Computed values

Calculations on a selenium dopant on a sulfur site (SeS) (site 8 of 8) in ordered Hf0.25Zr0.5Ti0.25S2 (#1) (substitution level 1/16) with r2SCAN+D3(BJ) yield a calculated maximum gap around the Fermi energy of 0.685 eV and a calculated gap between the highest occupied and lowest unoccupied levels of 0.685 eV.
Calculations on a neutral P vacancy (next to 3 Ga and 1 In) in InGa2P3 (P2) (24-atom cell) with r2SCAN+rVV10 (remark: doubtful) yield a net spin magnetic moment per cell of 0.333 μB and a largest single-site spin moment (m_max) of 0.046 μB.
With PBEsol, we obtain for Ag2CoAlF7 (#74) a largest single-site spin moment (m_max) of 2.622 μB.
Calculations on the (100) surface of BeHg3Te4 (I-42m) (15.7 Å film) with LAK (remark: doubtful: the cells may differ in a second way, such as a distortion that only some of them made, so their differences needn't come from the stated change) yield a VBM depth below vacuum of 5.12 eV.
Calculations on a zirconium dopant on a titanium site (ZrTi) (site 2 of 3) in Ti5MoCo4 (#123) (substitution level 1/20) with r2SCAN yield a mean density of states in a window of roughly ±0.4 eV centred on E_F of 1.014 states/eV per atom.
Calculations on the (010) surface of K2SrZn2S4 (C2/m) (4.0 Å film) with PBEsol+D3(BJ) (remark: doubtful: it includes the strain energy of another functional's geometry) yield a surface energy of 0.68 J/m².
Calculations on an arsenic dopant on a tin site (AsSn) in AuCu5Sn6 (#148) (substitution level 1/12) with HSE06 yield a mean density of states in a window of roughly ±0.4 eV centred on E_F of 0.298 states/eV per atom.
With r2SCAN, we obtain for Sc substituting for Hf in HfTiGa2 (P4/mmm) (1 in 8) a mean density of states in a window of roughly ±0.4 eV centred on E_F of 0.631 states/eV per atom.
Calculations on the (10-10) surface of Y2ZrRh3 (P-3m1) (8.2 Å film) with r2SCAN yield a work function of 2.92 eV.
With r2SCAN, we obtain for the (001) surface of MgIrGe (P4/nmm) (12.3 Å film) a mean density of states in a window of roughly ±0.2 eV centred on E_F of 0.419 states/eV per atom.
With HSE12, we obtain for Hf4Fe4Ir2Rh2Al3In (Fmm2) an alloy formation enthalpy from the P-4m2 parent compounds Hf2Fe2IrRhAl2 and Hf2Fe2IrRhIn2 of 5.328 meV per atom.
Calculations on a neutral vacancy on the nickel sublattice (VNi) (site 3 of 3) in Fe2CoNi5 (#55) (cell size N_atoms = 32) with r2SCAN yield an average outward relaxation of the first-neighbor shell around the defect of -0.023 Å and a maximum host-atom displacement of 0.070 Å.